DFT results

Crystal & Case & Theory & Remark & Result \\
\hline
reaction AlH(hfac)* → AlH* + hfac* on Al-terminated θ-CuAl2(001) & hfac: hexafluoroacetylacetonate & harmonic transition-state theory on rev-vdW-DF2 & this method missed its lab check on barriers; the surface itself rearranges; the barrier may be too low, as DFT didn't follow the whole path; DFT didn't follow the whole path & common logarithm of the rate constant of the back reaction in s⁻¹ per site, at 300 °C and unit coverages 2.8 \\
scission of SiCl2I2* into SiCl2I* and I* on the (100) face of the δ phase of Ni2Si terminated by Ni (axes b < a < c) & - & harmonic transition-state theory on RPBE//rev-vdW-DF2 & a bond is so stretched that an adsorbate may be little more than its pieces; the barrier may be too low, as DFT didn't follow the whole path & common logarithm of the rate constant of the back reaction in s⁻¹ per site, at 300 °C and unit coverages -4.2 \\
bond scission of adsorbed RuO(C6H6) that gives Ru(C6H6)* and O* on ruthenium (10-15) & - & harmonic transition-state theory on r²SCAN+rVV10//rev-vdW-DF2 & the same calculation in rev-vdW-DF2 missed its lab check on barriers; the barrier may be too low, as DFT didn't follow the whole path & common logarithm of the rate constant of the back reaction in s⁻¹ per site, at 300 °C and unit coverages 5.0 \\
the reaction Si3H8* → SiH3SiH2* + SiH3* on Si-terminated MnP-type RhSi(011) (axes b < a < c) & - & harmonic transition-state theory on optB88-vdW//rev-vdW-DF2 & the same calculation in rev-vdW-DF2 missed its lab check on barriers; an adsorbate has partly split; it probably has a faster way to split; only an estimate, as no saddle converged & common logarithm of the rate constant of the back reaction in s⁻¹ per site, at 300 °C and unit coverages -6.9 \\
elementary step HCOOH* + F* → HCOO* + HF* on Ir(111) & - & harmonic transition-state theory on optB88-vdW//rev-vdW-DF2 & the same calculation in rev-vdW-DF2 missed its lab check on barriers & common logarithm of the rate constant of the back reaction in s⁻¹ per site, at 300 °C and unit coverages 7.3 \\
ring-opening step C6(ring, ad) → C6(chain, ad) on the Si-terminated CoSi2(111) slab & chain-C6: a chain of bare carbon atoms, ring-C6: a ring of bare carbon atoms & harmonic transition-state theory on r²SCAN+rVV10//rev-vdW-DF2 & the same calculation in rev-vdW-DF2 missed its lab check on barriers; the surface itself rearranges & log10(k_rev/s⁻¹) at 300 °C -4.0 \\
SiHI2* decomposition to SiI2* + H* on the Si termination of C49-TiSi2(021) in the a < c < b cell setting & - & harmonic transition-state theory on r²SCAN+rVV10//rev-vdW-DF2 & the same calculation in rev-vdW-DF2 missed its lab check on barriers; an adsorbate has partly split; a lower path, on which other bonds change too, may exist & common logarithm of the rate constant of the back reaction in s⁻¹ per site, at 300 °C and unit coverages 6.4 \\
the reaction Al(CH3)2* + MoF6* → Al(CH3)2F* + MoF5* on Mo(110) & - & harmonic transition-state theory on RPBE//rev-vdW-DF2 & a pose with a barely broken bond is lower; only an estimate, as no saddle converged & common logarithm of the rate constant of the back reaction in s⁻¹ per site, at 300 °C and unit coverages -4.4 \\
the reaction SiI(CH3)2* → Si(CH3)2* + I* on Cu(111) & - & harmonic transition-state theory on r²SCAN+rVV10//rev-vdW-DF2 & the same calculation in rev-vdW-DF2 missed its lab check on barriers & common logarithm of the rate constant of the back reaction in s⁻¹ per site, at 300 °C and unit coverages 11.1 \\
dissociation step *CH3C → *CH3 + *C on the (111) facet of NiSi terminated by both Ni and Si & - & harmonic transition-state theory on RPBE//rev-vdW-DF2 & the surface itself rearranges & common logarithm of the rate constant of the back reaction in s⁻¹ per site, at 300 °C and unit coverages -7.1 \\
the reaction SiH2Cl2* → SiHCl2* + H* on Si-terminated NiSi2(111) & - & harmonic transition-state theory on RPBE//rev-vdW-DF2 & - & common logarithm of the rate constant of the back reaction in s⁻¹ per site, at 300 °C and unit coverages 2.6; log10 of the fraction of gas-phase collisions with the surface that lead to reaction at 300 °C -10.3 \\
the reaction Rh(C2H4)2(Cp)* + O* → Rh(C2H4)2* + cyclo[CH(O)CHCHCHCH]* on Rh(111) & - & harmonic transition-state theory on r²SCAN+rVV10//rev-vdW-DF2 & the same calculation in rev-vdW-DF2 missed its lab check on barriers; the barrier may be too low, as DFT didn't follow the whole path; only an estimate, as no saddle converged; the slab's lower magnetic state isn't used & common logarithm of the rate constant of the back reaction in s⁻¹ per site, at 300 °C and unit coverages 1.9 \\